DFT results

1. lanthanum yttrium aluminum oxide (LaYAl2O6) (space group R32): DFT-PBEsol CBM effective mass 1.24 m0
2. lithium lanthanum titanium oxide (LiLaTi2O6) (space group I-42m), P = 3 GPa: DFT-r2SCAN (remark: doubtful) CBM effective mass 0.78 m0
3. barium calcium titanium oxide (BaCaTi2O6) (space group P4/mmm), strained +5.4% in shear between [110] and [001]: RPBE CBM effective mass 0.60 m0
4. InGa7P5As3 (space group Cm), ε = +2% along [010], all other strain components zero: DFT-PBE CBM effective mass 0.05 m0
5. lonsdaleite (carbon), P = 6 GPa: LDA (VWN) CBM effective mass 0.37 m0 [experiment: C (diamond, Fd-3m) at ambient pressure: electron mass = 0.386 m_e (single crystal, conductivity, time-resolved cyclotron resonance)]
6. Mg4SnSiO8 (space group F-43m): optB88-vdW CBM effective mass 0.32 m0
7. Sr2H3NO6 (space group P-62m): DFT-PBEsol CBM effective mass 2.31 m0
8. cubic perovskite rubidium trifluoromanganate, biaxial ε∥ = +1%, (001) plane: DFT-PBEsol CBM effective mass 0.47 m0
9. zinc tin oxide (ZnSnO2) (space group Pmm2): DFT (LDA) CBM effective mass 0.62 m0
10. ilmenite-type MgSnO3 (space group R-3): MS2 CBM effective mass 0.29 m0
11. zirconium tin oxide (ZrSnO4) (space group C2), biaxial ε∥ = +0.5%, (001) plane: DFT-r2SCAN CBM effective mass 0.74 m0
12. hafnium zirconate (HfZrO4) (space group Pc), P = 10 GPa: mBJ (remark: doubtful) CBM effective mass 2.07 m0
13. indium niobium carbide (InNbC2) (space group P63mc): DFT-PBE CBM effective mass 0.47 m0
14. YAlO3 (space group I4/mcm): vdW-DF-cx CBM effective mass 0.63 m0
15. ZnHgS2 (space group P3m1): DFT-PBE CBM effective mass 0.08 m0
16. PbZn5SeTe5 (space group P3m1): DFT-PBE (remark: doubtful: the gap is so narrow that the bands may be inverted) CBM effective mass 0.18 m0
17. GaAl3P3As (space group Cm), biaxial ε∥ = +1%, (001) plane: DFT-PBE CBM effective mass 0.40 m0
18. CSi2N4 (space group P21/m): DFT-PBE (remark: doubtful) CBM effective mass 0.71 m0
19. WO3 (space group P-421m), +2.4% biaxial strain in the (001) plane, other dimensions held: DFT-PBE (remark: doubtful) CBM effective mass 0.48 m0 [experiment: unstrained WO3 (P21/c): electron mass = 0.9 m_e (298 K, approximate value)]
20. AuCuO4F2, freestanding sheet: DFT-PBE CBM effective mass 3.33 m0
21. tin hafnium titanium oxide (Sn2HfTiO6) (space group Fm-3m): DFT-PBE CBM effective mass 0.24 m0
22. Sr2HfGeO6 (space group Fm-3m): DFT (LDA) (remark: doubtful) CBM effective mass 0.63 m0
23. magnesium zinc oxide (MgZn3O4) (space group P3m1): GLLB-SC CBM effective mass 0.30 m0
24. Al5As4Sb (space group R3m): DFT-PBEsol CBM effective mass 0.10 m0
25. RbPbI2Br (space group Pmmm), P = 3 GPa: DFT-r2SCAN (remark: doubtful) CBM effective mass 0.23 m0
26. GeSi3 (space group P3m1), P = 0.5 GPa: DFT-PBEsol (remark: doubtful: the gap is so narrow that the bands may be inverted) CBM effective mass 0.27 m0
27. MgZn4S4Se (space group R3m): DFT-PBEsol CBM effective mass 0.16 m0
28. B3Al2P3As2 (space group Imm2): DFT-r2SCAN (remark: doubtful) CBM effective mass 0.34 m0
29. cesium potassium fluoride (CsKF2) (space group P4/mmm): mBJ CBM effective mass 0.75 m0
30. rubidium lithium bismuth oxide (RbLi6BiO6) (space group R-3m), same cell size and shape as KLi6BiO6: DFT-PBE CBM effective mass 0.48 m0
31. defect chalcopyrite zinc gallium sulfide (space group I-4), biaxial ε∥ = -1%, (001) plane: SCAN CBM effective mass 0.24 m0
32. K2TaNbO6 (space group R3m), -2.25% biaxial strain in the (0001) plane, other dimensions held: DFT (LDA) (remark: doubtful: the cell may not be fully relaxed) CBM effective mass 0.37 m0